DFT results

La1 Li1 S1 Te1 (R-3m, No. 166)
functional: r2SCAN
formation energy per atom: -1.93 eV/atom

Gd2BiO2 (I4/mmm), +1% uniaxial strain along [001]
functional: r2SCAN
softest optical mode frequency at q = 0 (negative if unstable): 53.25 cm-1

Ag1 Au1 In2 (P-3m1, No. 164), using the PdAuIn2 cell parameters
functional: vdW-DF-cx
computed electronic band gap: 0.00 eV

VWPd2 (Cmmm)
functional: r2SCAN
formation energy per atom: -0.02 eV/atom

Li2LuAlO4 (I-42m)
functional: PBEsol
electron effective mass m*: 0.41 m0

B1 Ga1 (R3m, No. 160)
functional: r2SCAN
mean density of states in a window of roughly ±0.2 eV centred on EF: 0.200 states/eV per atom
mean carrier speed at the Fermi energy: 12.81 10⁵ m/s
polarization-averaged intraband plasma energy: 9.225 eV
bare in-plane plasma frequency ωp,ab: 8.578 eV
c-axis Drude plasma frequency: 10.40 eV
(ρλ)_avg over directions: 8.544 10⁻¹⁶ Ω m²

As5 P1 Sn6 (Cm, No. 8)
functional: rev-vdW-DF2
remark: doubtful: the gap is so narrow that the bands may be crossed or inverted
computed electronic band gap: 0.03 eV

Ag2 Cd1 Hf1 S2 Te2 (Fmm2, No. 42)
functional: HSE06
remark: without LO-TO splitting
maximum zone-center phonon frequency (no LO-TO splitting): 343 cm-1